Simulation summary

According to HSE06, the Mg1 Pb4 Se5(100) surface (C2/m) (18.3 Å film) has a mean nearest-neighbor separation of 2.809 Å, a separation of the film's two opposite outermost atomic planes of 16.71 Å and a shortest interatomic contact of 2.572 Å.

At the r²SCAN level, the (110) surface of In2GaTe3 (I4/mmm) (9.1 Å film) shows a mean nearest-neighbor separation of 2.995 Å, a separation of the film's two opposite outermost atomic planes of 6.503 Å and a shortest interatomic contact of 2.874 Å.

At the r²SCAN level, the C1 Ge8 Sn1(11-20) surface (R3m) (3.9 Å film) shows a mean nearest-neighbor separation of 2.310 Å, a separation of the film's two opposite outermost atomic planes of 3.746 Å and a shortest interatomic contact of 1.904 Å.

According to r²SCAN, the Cl6 Rb1 V1(010) surface (C2/m) (10.3 Å film) has a mean nearest-neighbor separation of 2.403 Å, a separation of the film's two opposite outermost atomic planes of 10.34 Å and a shortest interatomic contact of 2.227 Å.

At the r²SCAN level, the Pd8 Sb2 Sn1(110) surface (C2/m) (7.8 Å film) shows a mean nearest-neighbor separation of 2.614 Å, a separation of the film's two opposite outermost atomic planes of 7.488 Å and a shortest interatomic contact of 2.580 Å.

According to r²SCAN, the Cu1 Mg4 Zn1(100) surface (I422) (6.5 Å film) has a mean nearest-neighbor separation of 2.652 Å, a separation of the film's two opposite outermost atomic planes of 5.182 Å and a shortest interatomic contact of 2.583 Å.

According to PBEsol, a thin film exposing the (110) face of Co1 Pd1 Ti1 Zr1 (about 8 Å thick (on the ordered crystal's own axes), with Fe for the outermost Co) has a mean nearest-neighbor separation of 2.509 Å, a thickness excluding van der Waals radii of 6.386 Å and a substituent–host nearest-neighbor distance in the film of 2.306 Å.

According to r²SCAN, the Rh2 Y1 Zn4(100) surface (P4_2/mnm) (3.7 Å film) has a mean nearest-neighbor separation of 2.480 Å, a separation of the film's two opposite outermost atomic planes of 3.514 Å and a shortest interatomic contact of 2.412 Å.

At the HSE06 level, the (11-20) surface of CaSnO3 (calcium stannate) (R-3) (5.5 Å film) shows a mean nearest-neighbor separation of 2.046 Å, a separation of the film's two opposite outermost atomic planes of 4.651 Å and a shortest interatomic contact of 1.960 Å.

At the r²SCAN level, the Ir4 Pd1 Sc5(110) surface (P4/mmm) (6.7 Å film) shows a mean nearest-neighbor separation of 2.729 Å, a separation of the film's two opposite outermost atomic planes of 4.688 Å and a shortest interatomic contact of 2.655 Å.

According to PBEsol, the Ni1 Pd1(001) surface (C2/m) (8.6 Å film) has a mean nearest-neighbor separation of 2.494 Å, a separation of the film's two opposite outermost atomic planes of 7.137 Å and a shortest interatomic contact of 2.456 Å.

According to PBEsol, a (001) film of NbGaF6 (about 13 Å thick (on the ordered crystal's own axes), with Br for the outermost F) has a mean nearest-neighbor separation of 2.023 Å, a thickness excluding van der Waals radii of 13.71 Å and a substituent–host nearest-neighbor distance in the film of 2.466 Å.

At the HSE06 level, the (11-20) surface of Mg2Zn3S4Te (R3m) (7.9 Å film) shows a mean nearest-neighbor separation of 2.358 Å, a separation of the film's two opposite outermost atomic planes of 7.486 Å and a shortest interatomic contact of 2.253 Å.

According to HSE06, the Cd2 Hg1 Te3(010) surface (Imm2) (13.8 Å film) has a mean nearest-neighbor separation of 2.798 Å, a separation of the film's two opposite outermost atomic planes of 12.06 Å and a shortest interatomic contact of 2.778 Å.

At the r²SCAN level, the Al1 Co1 Ta4(110) surface (P4/mcc) (8.8 Å film) shows a mean nearest-neighbor separation of 2.525 Å, a separation of the film's two opposite outermost atomic planes of 7.734 Å and a shortest interatomic contact of 2.445 Å.

According to r²SCAN, the Pt2 Si3 Y3(010) surface (Cmcm) (10.3 Å film) has a mean nearest-neighbor separation of 2.633 Å, a separation of the film's two opposite outermost atomic planes of 8.115 Å and a shortest interatomic contact of 2.339 Å.

At the PBEsol level, a thin film exposing the (001) face of CaIrO3 (calcium iridate) (about 10 Å thick, with Se for the outermost O) shows a mean nearest-neighbor separation of 2.063 Å, a thickness excluding van der Waals radii of 11.87 Å and a substituent–host nearest-neighbor distance in the film of 2.279 Å.

At the PBEsol level, the Co1 Ni1 Te4(010) surface (C2/m) (7.7 Å film) shows a mean nearest-neighbor separation of 2.449 Å, a separation of the film's two opposite outermost atomic planes of 5.842 Å and a shortest interatomic contact of 2.404 Å.

According to r²SCAN, the C6 Ta5 Zr1(010) surface (Cmmm) (20.1 Å film) has a mean nearest-neighbor separation of 2.200 Å, a separation of the film's two opposite outermost atomic planes of 18.13 Å and a shortest interatomic contact of 2.081 Å.

According to r²SCAN, the Cu4 Ni1(110) surface (I4/m) (11.9 Å film) has a mean nearest-neighbor separation of 2.456 Å, a separation of the film's two opposite outermost atomic planes of 10.84 Å and a shortest interatomic contact of 2.403 Å.

According to r²SCAN, the Au1 Ti1 Zn2(110) surface (F-43m) (6.6 Å film) has a mean nearest-neighbor separation of 2.628 Å, a separation of the film's two opposite outermost atomic planes of 5.222 Å and a shortest interatomic contact of 2.599 Å.

At the r²SCAN level, the Cu1 Ga1 Ni1 Rh1(110) surface (F-43m) (8.2 Å film) shows a mean nearest-neighbor separation of 2.484 Å, a separation of the film's two opposite outermost atomic planes of 6.409 Å and a shortest interatomic contact of 2.435 Å.

At the PBEsol level, a (110) film of NbPt2 (about 10 Å thick, with Ti for the outermost Nb) shows a mean nearest-neighbor separation of 2.631 Å, a thickness excluding van der Waals radii of 6.977 Å and a substituent–host nearest-neighbor distance in the film of 2.632 Å.

At the r²SCAN level, the (110) surface of CrMnAl2 (P4mm) (10.2 Å film) shows a mean nearest-neighbor separation of 2.397 Å, a separation of the film's two opposite outermost atomic planes of 8.699 Å and a shortest interatomic contact of 2.215 Å.

At the PBEsol level, a thin film exposing the (100) face of Al1 Co1 Ni1 Ru1 (about 7 Å thick, with Ti for the outermost Al) shows a mean nearest-neighbor separation of 2.453 Å, a thickness excluding van der Waals radii of 5.525 Å and a substituent–host nearest-neighbor distance in the film of 2.456 Å.

According to r²SCAN, the As2 Hf4 P1 Sb1(11-20) surface (P-6m2) (3.8 Å film) has a mean nearest-neighbor separation of 2.619 Å, a separation of the film's two opposite outermost atomic planes of 3.367 Å and a shortest interatomic contact of 2.528 Å.

According to PBEsol, a thin film exposing the (10-10) face of Bi1 Mg5 (about 8 Å thick ({11-20} on the underlying hexagonal axes), with Cd for the outermost Mg) has a mean nearest-neighbor separation of 2.958 Å, a thickness excluding van der Waals radii of 6.858 Å and a substituent–host nearest-neighbor distance in the film of 2.865 Å.

At the PBEsol level, a thin film exposing the (100) face of C5 Ta3 V2 (about 9 Å thick ({211} on the underlying cubic axes), with Hf for the outermost Ta) shows a mean nearest-neighbor separation of 2.053 Å, a thickness excluding van der Waals radii of 7.811 Å and a substituent–host nearest-neighbor distance in the film of 2.071 Å.

According to r²SCAN, the (110) surface of Sc2NbZn (P4/mmm) (6.5 Å film) has a mean nearest-neighbor separation of 2.781 Å, a separation of the film's two opposite outermost atomic planes of 4.556 Å and a shortest interatomic contact of 2.675 Å.

According to r²SCAN, the Au4 Ba3 Cu2(110) surface (C2/m) (8.5 Å film) has a mean nearest-neighbor separation of 2.782 Å, a separation of the film's two opposite outermost atomic planes of 7.228 Å and a shortest interatomic contact of 2.531 Å.

At the PBEsol level, the As2 Co2 Nd1(101) surface (I4/mmm) (7.4 Å film) shows a mean nearest-neighbor separation of 2.401 Å, a separation of the film's two opposite outermost atomic planes of 6.406 Å and a shortest interatomic contact of 2.220 Å.

According to HSE06, the C2 Hf1 Si1(010) surface (Pmc2_1) (18.6 Å film) has a mean nearest-neighbor separation of 1.942 Å, a separation of the film's two opposite outermost atomic planes of 16.30 Å and a shortest interatomic contact of 1.850 Å.